Simulation summary

Formula, System, Functional, Remark, Result
low-density a-InGaZnO4 model with ρ = 4.75 g·cm⁻³, "O atom (bonded to 2 In and 1 Ga; 3.45 Å from the defect) at an O vacancy (charge 0; the missing O was bonded to 3 In and 1 Ga; nearest metals In at 2.0 Å, Ga at 2.0 Å, In at 2.2 Å, In at 2.5 Å and Zn at 3.5 Å)", r2SCAN, such values missed their lab check; a learned potential made the glass, quadrupole coupling C_Q of ¹⁷O 4.20 MHz; field-gradient asymmetry η 0.25
amorphous SiO2 with 4.1 OH/nm², "reaction O-[C2H6ClSi]* + Ru(EtCp)2 → O-Ru(EtCp)* + [C2H6ClSi]EtCp (Ru(EtCp)2 = bis(ethylcyclopentadienyl)ruthenium) at a full inhibitor layer of dichlorodimethylsilane (bound by SiMe2Cl2 + H* → SiC2H6Cl* + HCl; 2.8 per nm²), less one molecule per cell,, cell footprint 1.45 nm², gas pressure set to 10 Pa", transition-state theory on rev-vdW-DF2//r²SCAN+rVV10, "not checked against measurements; from a constrained structure, not a true saddle; one patch of a glass that a learned potential made; the slab has a lower form; with estimated vibrations", log10 of the rate constant of the reaction from the adsorbed state in s⁻¹ (250 °C) -17.1